## GeAsSe (C2/m), Br on Se's site
DD-RSH-CAM results
transition level ε(+1/0) measured from the VBM: 0.82 eV
transition level ε(+1/0) measured down from the CBM: 0.33 eV
transition level ε(0/-1) measured from the VBM: 0.87 eV
transition level ε(0/-1) measured down from the CBM: 0.28 eV

## Tl<sub>2</sub>Fe<sub>3</sub>S<sub>4</sub> (Ibam, No. 72)
r2SCAN shifted to the HSE06 gap results
calculated absorption onset relative to the band gap: 0.03 eV
E<sub>onset</sub> (direct absorption, α = 10/μm): 2.48 eV
optical absorption coefficient for vertical transitions at a wavelength of 589 nm: 8.5 per μm
theoretical maximum power conversion efficiency of a 0.5 μm thick solar cell from direct absorption: 25.5 %

## Y<sub>3</sub>AuS (Pnma, No. 62), 197Au Mössbauer parameters
r2SCAN+rVV10 results
nuclear quadrupole splitting of Au: -2.62 mm/s
main component V<sub>zz</sub> of the EFG tensor at Au: -22.3 ×10²¹ V/m²
Au-site field-gradient asymmetry parameter: 0.82

## Cu<sub>3</sub>MgFe<sub>2</sub>O<sub>8</sub> (R-3m, No. 166)
HSE06 results
calculated band gap: 0.1 eV

## Hf<sub>6</sub>MnCo<sub>5</sub> (Cmmm, No. 65)
r2SCAN + SOC results
magnetocrystalline anisotropy coefficient: 0.76 MJ/m³
MAE: 0.18 meV per magnetic atom
μ₀H_a: 7.3 T
magnetic hardness parameter κ: 3.73
theoretical maximum energy product: 14 kJ/m³

## AsTeSe<sub>3</sub> (P2<sub>1</sub>/m, No. 11)
r2SCAN + SOC results
remark: The undoped crystal's own electrons and holes change the coefficient by 10 μV/K or more up to 10²¹ per cm³ at 300 K, up to 10²¹ at 600 K and up to 10²¹ at 900 K, and the second set's often at heavier doping and lower temperature too. Those values hang on the overlap, and on giving electrons and holes the same relaxation time. r2SCAN can close a real gap. HSE06 gives these bands no gap
S (undoped, highest-σ direction, 900 K): 4 μV/K
Seebeck coefficient S of the undoped material at 300 K along the axis of second-highest conductivity: -2 μV/K
Seebeck coefficient S of the undoped material at 600 K along the axis of second-highest conductivity: -2 μV/K
Seebeck coefficient S of the undoped material at 900 K along the axis of second-highest conductivity: 0 μV/K

## K<sub>3</sub>CoO<sub>2</sub> (Pnma, No. 62)
r2SCAN results
3p orbital population per K atom (occupied states): 5.9
barycentre of the filled part of the K 3p band referenced to the valence band edge E<sub>v</sub>: -14.71 eV
3d orbital population per Co atom (occupied states): 7.5
barycentre of the filled part of the Co 3d band referenced to the valence band edge E<sub>v</sub>: -1.66 eV
2p orbital population per O atom (occupied states): 5.2
barycentre of the filled part of the O 2p band referenced to the valence band edge E<sub>v</sub>: -3.34 eV

## PtOF<sub>2</sub> (Pca2<sub>1</sub>, No. 29), H<sub>i</sub>, in equilibrium with the phases into which the crystal would decompose
r2SCAN+rVV10 with HSE06 band edges results
remark: further charges may be stable
defect formation energy E^f for a mid-gap Fermi level: 0.00 eV

## Ti<sub>5</sub>PdPt<sub>2</sub> (P-4m2, No. 115)
r2SCAN results
main component V<sub>zz</sub> of the EFG tensor at Pt: 11.9 ×10²¹ V/m²
Pt-site field-gradient asymmetry parameter: 0.70

## scheelite-type SrZnF<sub>4</sub>(112) grown on SiO<sub>2</sub>(110) [I-42d]
r2SCAN+rVV10 results
ideal work of separation (W<sub>sep</sub>): 0.62 J/m2
dipole potential step across the interface: 0.28 eV

## β-zinc(II) oxalate, Cl<sub>O</sub>, site 4e at 0.2 0.2 0.82, in the growth that favours it most
r2SCAN with HSE06 band edges results
formation energy at the VBM for charge state +1: -0.31 eV

## AgAu<sub>2</sub>Bi (P4/mmm, No. 123)
r2SCAN results
main component V<sub>zz</sub> of the EFG tensor at Au: -10.3 ×10²¹ V/m²
Au-site field-gradient asymmetry parameter: 0.00
modulus of the gold nuclear quadrupole coupling e²Qq/h: 136 MHz
maximum gold nuclear quadrupole resonance (NQR) frequency: 68.0 MHz

## Cs2Hg2ThS5 (P2/c)
r2SCAN+rVV10 results
modulus of the mercury nuclear quadrupole coupling e²Qq/h: 501 MHz
maximum mercury nuclear quadrupole resonance (NQR) frequency: 252 MHz

## ML WSe<sub>2</sub> supported on Pd(110)
r2SCAN+rVV10 results
vacuum level (VL) shift due to the added sheet: -0.312 eV

## ZnNiP4O12 (C2/c), at 300 K
r2SCAN+U results
κ<sub>L</sub> ∥ a (within one 100 nm grain): 1.7 W m⁻¹ K⁻¹
intragranular κ<sub>lat</sub> along the b axis (grain size 100 nm): 2.1 W m⁻¹ K⁻¹
c-axis lattice thermal conductivity of a single 100 nm grain: 1.7 W m⁻¹ K⁻¹

## CdSnF6 (R-3), Sn on Cd's site, in the growth that favours it most
r2SCAN with HSE06 band edges results
remark: further charges may be stable
formation energy at the VBM for charge state 0: 0.28 eV